First-principles data

Task: estimate the ωB97M-V without VV10//ωB97X-D3(BJ) result for gaseous ZnI2 (name: zinc diiodide).
Answer: dipole moment 0.00 D